[r²SCAN+rVV10] Cu2GaAlTe4(101) surface (space group I-4, tetragonal), Te termination above Ga, from the bulk band edges: ionization potential (IP) = 4.89 eV
[r²SCAN+rVV10] HgCd3Te4(110) surface (space group I-42m, tetragonal), HgCdTe2 termination above Cd2Te2, from the bulk band edges: ionization potential (IP) = 5.43 eV
[HSE06 hybrid DFT] NiMoO4 (space group Cmcm), (110) surface, ending in O over Mo and 3 O, from the bulk band edges: ionization potential (IP) = 10.51 eV
[HSE06 hybrid DFT] BaCaSi (space group Pnma), (100) surface, ending in Ba over Ca, from the bulk band edges: ionization potential (IP) = 2.11 eV
[r2SCAN meta-GGA] o-Zr3N4(100) surface, ZrN termination above N, from the bulk band edges: ionization potential (IP) = 4.81 eV
[r²SCAN+rVV10] BaAg2SnTeSe3(-111) surface (space group P1, triclinic), TeSe termination above BaAg, from the bulk band edges: ionization potential (IP) = 4.55 eV
[HSE06 hybrid DFT] BaMo(BO3)2(100) surface (space group P-1, triclinic), a half layer of O termination above B, O, a half layer of O and BaMo, from the bulk band edges: ionization potential (IP) = 6.17 eV
[HSE06 hybrid DFT] InAl7N8(001) surface (space group Cm, monoclinic), Al2N termination above N, from the bulk band edges: ionization potential (IP) = 6.75 eV
[r2SCAN meta-GGA] BaLa2FeS5(102) surface (space group I4/mcm, tetragonal), La termination above S, from the bulk band edges: ionization potential (IP) = 3.83 eV
[HSE06 hybrid DFT] CuMgVO4 (space group Cmcm), (112) surface, ending in 2 O over O, from the bulk band edges: ionization potential (IP) = 5.86 eV
[HSE06 hybrid DFT] Zn2ScSbO6(11-20) surface (space group R3, rhombohedral), O termination above O and O, from the bulk band edges: ionization potential (IP) = 8.32 eV
[HSE06 hybrid DFT] Sr2B2O5(100) surface (space group P2_1/c, monoclinic), O termination above Sr and O, from the bulk band edges: ionization potential (IP) = 5.75 eV
[HSE06 hybrid DFT] Ca3Mo2O7 (space group Cc), (110) surface, ending in O (out of CaO) over Ca (out of CaO) and MoO3, from the bulk band edges: ionization potential (IP) = 3.91 eV
[HSE06 hybrid DFT] Cu2ZnSiSe3S(110) surface (space group Cm, monoclinic), a half layer of Zn termination above Se, from the bulk band edges: ionization potential (IP) = 5.54 eV
[r2SCAN meta-GGA] Cu2VO3(PO4) (space group Cm, monoclinic), (010) slab, Cu termination above 2 O, from the bulk band edges: ionization potential (IP) = 7.64 eV
[HSE06 hybrid DFT] SrMg2P2(0001) surface (space group P-3m1, trigonal), Mg termination above P, from the bulk band edges: ionization potential (IP) = 4.18 eV
[r2SCAN meta-GGA] half-Heusler TiCoSb (space group F-43m), (100) surface, ending in half a plane of Co over TiSb, from the bulk band edges: ionization potential (IP) = 4.36 eV
[HSE06 hybrid DFT] wurtzite SiC(11-20) surface, SiC termination above SiC, from the bulk band edges: ionization potential (IP) = 6.22 eV; vs measured: SiC (phase not stated): ionisation energy = 6.5 eV (approximate value)
[HSE06 hybrid DFT] CaNi2O3(O2) (space group Pmmn, orthorhombic), (011) slab, O termination above O (out of NiO) and Ca, from the bulk band edges: ionization potential (IP) = 6.67 eV
[r²SCAN+U] alpha-MnMoO4(110) surface, O termination above O and Mn2O4, from the bulk band edges: ionization potential (IP) = 5.84 eV
[r2SCAN meta-GGA] CaAl2O(BO3)2(01-18) surface (space group R-3c, rhombohedral), O termination above Al, O and O, from the bulk band edges: ionization potential (IP) = 7.65 eV
[r2SCAN meta-GGA] Sr2Cu(AsO4)2(001) surface (space group C2/m, monoclinic), O termination above O and Sr, from the bulk band edges: ionization potential (IP) = 6.36 eV
[r2SCAN meta-GGA] RbH2PO2(100) surface (space group Pnma, orthorhombic), H termination above RbPO2, from the bulk band edges: ionization potential (IP) = 6.14 eV
[HSE06 hybrid DFT] LaNiBi(100) surface (space group F-43m, cubic), LaBi termination above Ni, from the bulk band edges: ionization potential (IP) = 3.40 eV